Calculated properties

ωB97X-D3(BJ) run on MoO2F + SiH3F abstraction channel of the gas-phase MoO2F2 + SiH3 reaction finished: Hirshfeld charge on the Mo in the first product = 0.95 e, Si-F distance (new bond in the second product) = 1.61 Å, Si-F Mayer bond order (new bond in the second product) = 1.06, Hirshfeld charge on the Si in the second product = 0.43 e